DFT results

[PET-OMAD-S (machine-learned potential)] WNi4 (space group I4/m): bulk modulus K = 240 GPa
[DFT-HSE06] V4C3 (space group C2/m): atomic volume = 9.7 Å³/atom